First-principles data

Compound; Space group; Case; Method; Remark; Phonon mean free path (MFP) at which cumulative κ reaches 50% of the total [nm]
rhombohedral ZnInGaO4 (indium gallium zinc oxide); R3m; substitutional phosphorus on the oxygen site, RTA at 300 K, ordered model, O site with 3 Ga and 1 Zn neighbors, q = -1, defect density 1e20 cm⁻³, without phonon-carrier scattering; PBEsol (partly with r2SCAN force constants) + T-matrix and Boltzmann transport; "the same calculation in r2SCAN missed its lab check on dopants that give free carriers; the defect's scattering is probably a little low; the real, disordered material conducts heat much less well"; 230